We ran HSE on the (100) surface of LaTiAlGe2 in I-4m2 (8.1 Å film) (remark: doubtful: this k-mesh is coarse for a metal) and found that its vacuum work function is 3.8 eV.
We ran r²SCAN on the (110) surface of Sr2Pd2Zn3 in C2/m (11.4 Å film) and found that its vacuum work function is 2.7 eV.
When CaYPt4In2 in P-6m2 is calculated with HSE12s, the density of states within about 0.4 eV of the Fermi energy is 0.374 states/eV per atom.
We ran HSE on tetragonal La-Ag-Al compound LaAg4Al2 in No. 139 and found that its theoretical band-gap energy is 0.0 eV.
When a slab model of the (100) surface of Na4InBr5 (sodium indium bromide) (thickness ≈ 14 Å, indexed as {310} in the underlying cubic cell) is calculated with r²SCAN, the theoretical band-gap energy is 2.5 eV.
We ran HISS on orthorhombic Ag2GeSbS4 in No. 31 and found that its density of states within about 0.4 eV of the Fermi energy is 0.087 states/eV per atom.
We ran r²SCAN on the (100) surface of La2SbTe3 in P4/nmm (6.6 Å film) and found that its surface energy γ is 0.8 J/m2.
We ran SG4 on a two-dimensional (2D) nanosheet of monoclinic Hf3Ta2S2Se8 in No. 8 (1L) and found that its vacuum work function is 5.1 eV.
When a neutral missing Cs atom (10-fold site) in tetragonal Cs3PdH5 (cesium palladium hydride) in No. 127 (simulation box of 36 atoms) is calculated with r²SCAN50 (remark: doubtful), the total spin magnetic moment of the cell is 1 Bohr magnetons.
We ran HSE12+SOC on the (110) surface plane of orthorhombic RbAlS2 (rubidium aluminum sulfide) in No. 40 (10.5 Å thin film) and found that its theoretical band-gap energy is 3.9 eV.
We ran MACE-MPA-0 (machine-learned potential) on trigonal Mg-Sc-Pd compound MgSc2Pd3(10-10) in No. 164 (4.0 Å thin film) and found that its surface energy γ is 1.3 J/m2.
We ran HISS on a substitutional Ge impurity at the Sb site in alpha-MgAgSb (1 of 8 replaced) and found that its density of states within about 0.4 eV of the Fermi energy is 0.166 states/eV per atom.